cubic MgCr₂Te₄ [Fd3̄m, cubic] (for T = 300 K) was studied in r2SCAN+rVV10, where its Λ_median of heat-carrying phonons equals 110 nm, its median v_g (heat carriers) equals 1.9 km/s and its median lifetime of heat-carrying phonons equals 54 ps. Within r²SCAN, LaYO2(O2) [Cm] (remark: signs depend on the cell's orientation) is found to have a piezoelectric stress coefficient e11 of -0.35 C m⁻², a piezoelectric stress coefficient e12 of 0.15 C m⁻², a piezoelectric stress coefficient e13 of -0.10 C m⁻², a piezoelectric stress coefficient e15 of -0.11 C m⁻², a piezoelectric stress coefficient e24 of -0.11 C m⁻² and a piezoelectric stress coefficient e26 of -0.06 C m⁻². orthorhombic InWO₄ [Cmmm, orthorhombic] was studied in r2SCAN+U, where its phonon contribution to the Helmholtz free energy (T = 50 K) equals 68 meV per atom, its phonon contribution to the Helmholtz free energy (T = 100 K) equals 67 meV per atom, its phonon contribution to the Helmholtz free energy (T = 200 K) equals 58 meV per atom, its phonon contribution to the Helmholtz free energy (T = 298 K) equals 42 meV per atom, its phonon contribution to the Helmholtz free energy (T = 600 K) equals -44 meV per atom and its phonon contribution to the Helmholtz free energy (T = 1000 K) equals -212 meV per atom. Within PBEsol + spin-orbit coupling, PtGa [P213] is found to have a (1/ρ)(dρ/dT) at 300 K of 0.35 % per K, an electrical resistivity at 77 K of 6.6 μΩ cm, a 300 K resistivity of a 8 nm line along the most conductive of the three axes of 72 μΩ cm, a current-weighted carrier mean free path ℓ (300 K) of 9.7 nm, a Drude scattering time τ at 300 K of 18 fs and an electronic thermal conductivity LσT at 300 K (Wiedemann–Franz) of 21 W/(m·K). Within r2SCAN + spin-orbit coupling, tetragonal AgMg₂GaTe₄ [I4̄2m, tetragonal] is found to have a n_i(900 K) of 3.9e+15 per cm³. Within r²SCAN, rhombohedral Li₂TaNbO₆ [R3, rhombohedral] is found to have a one-dimensional rms displacement of Li atoms at 298 K of 0.120 Å, a one-dimensional rms displacement of Ta atoms at 298 K of 0.059 Å, a one-dimensional rms displacement of Nb atoms at 298 K of 0.060 Å and a one-dimensional rms displacement of O atoms at 298 K of 0.078 Å. Within HSE06 + spin-orbit coupling, valence-band holes in monoclinic BiCdSe₂I [C2/m, monoclinic] is found to have a S (300 K, doping 1e+18 cm⁻³) of 564 μV/K, a S (300 K, doping 1e+19 cm⁻³) of 373 μV/K, a S (300 K, doping 1e+20 cm⁻³) of 219 μV/K and a S (300 K, doping 1e+21 cm⁻³) of 102 μV/K. tetragonal NaZnP [P4/nmm, tetragonal] was studied in HSE06 + spin-orbit coupling, where its intrinsic a-axis conductivity normalised by the relaxation time τ at 900 K equals 0.00032 ×10¹⁸ per Ω m s and its intrinsic c-axis conductivity per unit relaxation time (σ_c/τ) at T = 900 K equals 2.3e-05 ×10¹⁸ per Ω m s. Within HSE06 + spin-orbit coupling, mobile electrons in monoclinic InGa₂AlO₆ [C2/c, monoclinic] is found to have a S (300 K, doping 1e+18 cm⁻³) of -338 μV/K, a S (300 K, doping 1e+19 cm⁻³) of -156 μV/K and a S (300 K, doping 1e+20 cm⁻³) of -43 μV/K. Within r²SCAN, monoclinic HgWO₄ [C2/c, monoclinic] (for T = 300 K) is found to have a median phonon group velocity (heat-carrying modes, minimum-κ direction) of 1.1 km/s and a median phonon lifetime (heat-carrying modes, minimum-κ direction) of 11 ps. triclinic Cu₂WO₄ [P1̄, triclinic] (for T = 300 K) was studied in r²SCAN, where its phonon frequency below which 50% of the heat is carried for a grain size of 100 nm equals 40 cm^-1 and its phonon frequency below which 90% of the heat is carried for a grain size of 100 nm equals 240 cm^-1. NiSi2 [Cmce] was studied in r²SCAN, where its Δa/a (%) per 1% ΔV/V equals 0.37, its axial strain ε_b (%) at a volume strain of 1% equals 0.31 and its percentage lattice strain Δc/c at 1% volume dilatation equals 0.32.